{"compound": "film of Sb (0001) on MoSi2 (101) (molybdenum disilicide type)", "method": "r²SCAN+rVV10", "metal–substrate work of adhesion W_a (not exceeding 2σ_metal) [J/m²]": 0.47}
{"compound": "Hf3VGa2N2", "space_group": "P3m1, no. 156", "method": "r²SCAN+SOC", "magnetocrystalline anisotropy K [MJ/m³]": -0.49, "MCA energy [meV per magnetic atom]": -0.35}
{"compound": "CrVF5", "space_group": "C2/c, no. 15", "method": "r²SCAN+SOC", "magnetocrystalline anisotropy K [MJ/m³]": 0.043, "MCA energy [meV per magnetic atom]": 0.012}
{"compound": "Zr42Ta30Ca20Mg8 amorphous alloy", "method": "r2SCAN", "remark": "a learned potential made the glass; the density missed its lab check", "modulus of elasticity [GPa]": 44.342, "mean coordination by solid-angle shells": 12.093, "mean bond length by solid-angle shells [Å]": 3.249}
{"compound": "BaIrTeO6", "space_group": "P312, no. 149", "method": "r2SCAN", "rms displacement of Ba along c at 298 K [Å]": 0.079, "root-mean-square displacement of barium perpendicular to the c axis at 298 K [Å]": 0.102, "rms displacement of Ir along c at 298 K [Å]": 0.080, "root-mean-square displacement of iridium perpendicular to the c axis at 298 K [Å]": 0.064, "rms displacement of Te along c at 298 K [Å]": 0.079, "root-mean-square displacement of tellurium perpendicular to the c axis at 298 K [Å]": 0.065}
{"compound": "amorphous HfSiO4", "system": "Ni on Hf's site, mean over sites", "method": "HSE06", "remark": "this method failed its lab check; a learned potential made the glass", "U_eff = E(q+1) + E(q−1) − 2E(q) at q = -2 [eV]": 3.19}
{"compound": "ordered CuGa0.5Al0.5SeS", "space_group": "C2, no. 5", "method": "r2SCAN", "rms displacement of Cu along the a axis at 298 K [Å]": 0.124, "b-axis RMS displacement of Cu at 298 K [Å]": 0.123, "rms displacement of Cu along c at 298 K [Å]": 0.120, "rms displacement of Ga along the a axis at 298 K [Å]": 0.093, "b-axis RMS displacement of Ga at 298 K [Å]": 0.092, "rms displacement of Ga along c at 298 K [Å]": 0.094}
{"compound": "monoclinic hafnia", "space_group": "P21/c, no. 14", "system": "Ba replacing Hf paired with C replacing O", "method": "HSE06", "remark": "the host may rearrange around Ba_Hf–C_O(+4); Ba_Hf–C_O(+4) may not be converged", "magnetic moment (q = +4) [Bohr magnetons]": 0}